DFT results

LiBaYTe3 (lithium barium yttrium telluride) (Cmcm)
functional: r2SCAN meta-GGA
density ρ: 5.22 g/cm^3
energy relative to competing phases: -15 meV per atom
cohesive energy: 4.17 eV atom⁻¹